First-principles data

Q: What does PBE0-D3(BJ)//ωB97X-D3(BJ) give for the gas-phase oxidative addition Pt(CH2CHCH2)2 + NH3 → PtH(CH2CHCH2)2(NH2) (remark: the same calculation in ωB97M-V missed its lab check on activation energies)?
A: The activation enthalpy ΔH‡ at 298 K for the singlet pathway from isolated reactants is 171.6 kJ mol⁻¹.